Computed values

compound	space group	method	remark	enthalpy of formation [eV atom⁻¹]
Sc2InAl3N6	P31m	PET-OMat-S (machine-learned potential)	-	-1.19
NbWS3Se	Pmm2	PET-OMat-S (machine-learned potential)	doubtful: it includes the strain energy of another functional's geometry	-0.86
PtPdSe2S2	P-1	rev-vdW-DF2	-	-0.30
RuCoNi2Si8	R-3m	r²SCAN	-	-0.38